Calculated properties

Calculations on argyrodite Li6PO5Br (+1.5% biaxial strain in the (001) plane) with DFT-LDA (remark: doubtful) yield a m_h* (harmonic average over directions) of 2.492 m0.

With DFT-LDA, we obtain for tetragonal calcium tin oxide (CaSnO3) (P4/mbm, #127) (on the lattice of CaZrO3) a m_h* (harmonic average over directions) of 0.990 m0.